When VInF3 (Pm-3m) (-3% biaxial strain in the (111) plane) is calculated with HSE06 hybrid DFT, the total magnetic moment per atom is 0.00 μ_B/atom. We ran DFT (PBEsol) on Heusler Co2MnTi and found that its total magnetic moment per atom is 1.22 μ_B/atom. When Er3InO (Pm-3m) is calculated with r²SCAN+SOC, the total magnetic moment per atom is 1.54 μ_B/atom. We ran DFT-LDA on Al2InMn (I4/mmm) and found that its total magnetic moment per atom is 0.57 μ_B/atom. When PdFeOTe (P4/nmm) (at 4.5 GPa) is calculated with HSE06 hybrid DFT, the total magnetic moment per atom is 1.05 μ_B/atom. When CrFeMn2Zr2 (C2/m) is calculated with vdW-DF-cx (remark: doubtful), the total magnetic moment per atom is 0.53 μ_B/atom. We ran DFT (PBEsol) on FeGe3Se2Te2 (Cm) (remark: not the ground state) and found that its total magnetic moment per atom is 0.46 μ_B/atom. We ran DFT (PBEsol) on Fe2InB2 (Cmmm) (on the lattice of Fe2AlB2) and found that its total magnetic moment per atom is 0.29 μ_B/atom. We ran r²SCANh on CaI6MgV (P312) and found that its total magnetic moment per atom is 0.33 μ_B/atom. We ran DFT (PBEsol) on CrPb2 (P6_222) (remark: not the ground state) and found that its total magnetic moment per atom is 1.36 μ_B/atom. When AuFe4Zr (F-43m) (-1.5% biaxial strain in the (001) plane) is calculated with HSE06 hybrid DFT, the total magnetic moment per atom is 1.68 μ_B/atom. When Zr8Fe3Ge (P422) is calculated with DFT (PBEsol), the total magnetic moment per atom is 0.09 μ_B/atom. When F6MoNaTl2 (Fm-3m) is calculated with BLYP, the total magnetic moment per atom is 0.30 μ_B/atom. When NiGaF6 (R-3) is calculated with r2SCAN meta-GGA, the total magnetic moment per atom is 0.38 μ_B/atom. We ran HSE06 hybrid DFT on HgMn4SeTe4 (I-4) (remark: not the ground state) and found that its total magnetic moment per atom is 2.00 μ_B/atom. When TaMoCo6 (P-6m2) (on the lattice of TaMoRh6) is calculated with SCAN (remark: doubtful), the total magnetic moment per atom is 0.64 μ_B/atom. When CMgNi2Rh (P4/mmm) (on the lattice of MgCoNi2C) is calculated with DFT (PBEsol), the total magnetic moment per atom is 0.00 μ_B/atom. We ran LDA (VWN) on PtNi7 (Fm-3m) and found that its total magnetic moment per atom is 0.59 μ_B/atom. We ran vdW-DF-cx on MnNbTa (Imma) and found that its total magnetic moment per atom is 0.17 μ_B/atom. When CoFe4Ga (P4/mmm) is calculated with PBEsol+SOC, the total magnetic moment per atom is 1.83 μ_B/atom. When Fe2RhTa (I4/mmm) (on the lattice of CrFe2Rh) is calculated with DFT-LDA, the total magnetic moment per atom is 0.00 μ_B/atom. We ran LDA+U on FeNaO3 (R-3) and found that its total magnetic moment per atom is 0.00 μ_B/atom. We ran r2SCAN meta-GGA on AgCoZnGa (F-43m) (on the lattice of IrCoZnGa) and found that its total magnetic moment per atom is 0.35 μ_B/atom. We ran HSE06 hybrid DFT on Ba3Se6Ti2 (I4/mmm) (remark: doubtful: the run may have ended in a false, metastable or unconverged electronic or spin state) and found that its total magnetic moment per atom is 0.15 μ_B/atom. We ran r2SCAN meta-GGA on Al3VZr2 (R-3m) (-2.4% uniaxial strain along [0001]) and found that its total magnetic moment per atom is 0.20 μ_B/atom. When Co2PtSc (P4/mmm) (at 10 GPa) is calculated with DFT (PBEsol) (remark: doubtful: it relaxed to a cell whose proportions differ from the given one's by over 8%), the total magnetic moment per atom is 0.63 μ_B/atom. We ran WC on AuGaMn (P6_3/mmc) and found that its total magnetic moment per atom is 1.15 μ_B/atom. We ran DFT-LDA on CoI6Sn2 (C2/m) and found that its total magnetic moment per atom is 0.33 μ_B/atom. When Al2FeMn3 (P4/mmm) is calculated with r²SCAN+rVV10, the total magnetic moment per atom is 2.00 μ_B/atom. When Ba2IrO6Zn (Fm-3m) (at 6 GPa) is calculated with DFT (PBEsol) (remark: not the ground state), the total magnetic moment per atom is 0.26 μ_B/atom. We ran r2SCAN meta-GGA on GaO6V3 (R3) (on the lattice of ScV3O6) and found that its total magnetic moment per atom is 0.60 μ_B/atom. When AgMn2InTe4 (I-42m) (-1.5% biaxial strain in the (001) plane) is calculated with DFT (PBEsol), the total magnetic moment per atom is 0.00 μ_B/atom.